Computed values

When glassy Zn₀.₅₈Sn₀.₂₆In₀.₁₆O₁.₃₄ is calculated with r2SCAN+rVV10 (remark: a learned potential made the glass), the density is 6.12 g/cm³.
When glassy MgO-doped SiO₂ (7 mol% MgO) is calculated with a learned potential, the density is 2.209 g/cm³, the number density is 66.394 atoms/nm³ and the mean coordination of the cations is 4.025.
We ran a learned potential on glassy Te₆₈Ge₁₅Si₁₂Ga₅ and found that its density is 4.924 g/cm³, its number density is 28.368 atoms/nm³ and its mean coordination is 2.723.
When glassy In₀.₃₈Sn₀.₃₁Zn₀.₃₁O₁.₅ is calculated with r2SCAN+rVV10 (remark: a learned potential made the glass), the density is 6.560 g/cm³, the Young's modulus is 113.472 GPa, the mean coordination of the cations is 5.393, the mean bond length is 2.093 Å and the formation energy is -1.725 eV/atom.
We ran r2SCAN on glassy Ni₅₂W₃₆N₁₂ (remark: a learned potential made the glass) and found that its density is 13.3 g/cm³.
We ran r2SCAN+rVV10 on glassy In₀.₈Zn₀.₂O₁.₄ (remark: a learned potential made the glass) and found that its density is 6.73 g/cm³.
We ran r2SCAN+rVV10 on glassy SnO₂-GeO₂-In₂O₃ (30.1 mol% GeO₂ and 7.5 mol% In₂O₃, balance SnO₂) (remark: a learned potential made the glass) and found that its density is 6.00 g/cm³.
We ran r2SCAN+rVV10 on glassy Ta₂O₅-TiO₂-Nb₂O₅ (44.6 mol% Ta₂O₅ and 9.2 mol% Nb₂O₅, balance TiO₂) (remark: a learned potential made the glass) and found that its density is 6.196 g/cm³, its Young's modulus is 87.430 GPa, its mean coordination of the cations is 5.494, its mean bond length is 1.944 Å and its formation energy is -3.064 eV/atom.
When glassy S₆₂Si₂₃Te₁₀Sb₅ is calculated with r2SCAN+rVV10 (remark: a learned potential made the glass), the density is 2.61 g/cm³.
We ran r2SCAN+rVV10 on amorphous Si49Al21Ge15Zn15 oxide (remark: a learned potential made the glass) and found that its density is 2.801 g/cm³, its Young's modulus is 59.266 GPa, its mean coordination of the cations is 4.036, its mean bond length is 1.727 Å and its formation energy is -2.625 eV/atom.
We ran r2SCAN+rVV10 on glassy SiO₂-Al₂O₃-B₂O₃-TiO₂ (15.5 mol% Al₂O₃, 14.9 mol% TiO₂ and 8.7 mol% B₂O₃, balance SiO₂) (remark: a learned potential made the glass) and found that its density is 2.526 g/cm³, its Young's modulus is 67.953 GPa, its mean coordination of the cations is 4.005, its mean bond length is 1.666 Å and its formation energy is -2.979 eV/atom.
When glassy HfO₂-Y₂O₃-SiO₂ (15.6 mol% Y₂O₃ and 11.6 mol% SiO₂, balance HfO₂) is calculated with r2SCAN+rVV10 (remark: a learned potential made the glass), the density is 7.73 g/cm³.